Computed values

formula	space group	system	theory	remark	result
ordered Mg0.4Zn0.6O	I-4m2, No. 119	(001)-plane biaxial strain: -2%	r²SCAN	-	out-of-plane strain normal to (001) 2.880 %
AlCuIr2	Fm-3m, No. 225	-	LDA	-	bulk elastic modulus 270 GPa
C54 titanium disilicide	Fddd, No. 70	+2.4% strain along the [100] axis, no transverse cell relaxation	MACE-MPA-0 (machine-learned potential)	without LO-TO splitting	maximum zone-center phonon frequency (no LO-TO splitting) 347 1/cm
La3Tl3Se2STe3	Cm	-	MS0	doubtful	CBM effective mass 1.27 mₑ
CuV2ZrN	P4/mmm, No. 123	-	r²SCAN	-	N(E) within ~0.2 eV of EF 0.619 states/eV per atom
CdZnBe2Se4	Pm, No. 6	-	r²SCAN	-	average volume per atom 21.0 Å^3/atom
ordered Sn0.25Si0.75	R3m, No. 160	constrained to the GeSi3 lattice	PET-OMAD-S (machine-learned potential)	without LO-TO splitting	maximum zone-center phonon frequency (no LO-TO splitting) 528 1/cm
Ti2W2CN	I-4m2	-	PBEsol	doubtful	electron-phonon resistivity at 300 K 119.5 uOhm cm
Hf2RhPt3	P4mm	-	r²SCAN-L	-	average volume per atom 17.2 Å^3/atom
HgAg2SiSe3Te	Cm, No. 8	(001)-plane biaxial strain: -0.75%	r²SCAN	without LO-TO splitting	maximum zone-center phonon frequency (no LO-TO splitting) 404 1/cm
Sc2SeTe	P63/mmc	-	HSE06	-	average volume per atom 22.9 Å^3/atom
ZnMg6O7	R-3m, No. 166	under an applied pressure of 2 GPa	PBEsol	-	average volume per atom 9.3 Å^3/atom
Ta4W	R-3m	-1.5% uniaxial strain along [11-20]	HSE06	-	average volume per atom 17.5 Å^3/atom
B5N3PAs	Imm2	at 6 GPa	PBE0	-	calculated lowest direct bandgap 1.984 eV
ZnAuTa2	P4/mmm, No. 123	-	HSEsol	-	N(E) within ~0.2 eV of EF 0.428 states/eV per atom; average band velocity magnitude at EF 7.242 10⁵ m/s; VRH shear modulus G 83.80 GPa; Young's modulus E in the Hill approximation 219.9 GPa; elastic constant C11 329.0 GPa; elastic constant C12 94.18 GPa
Pb2Ba2P2O	I4/mmm, No. 139	-	HSE06	-	bulk elastic modulus 50 GPa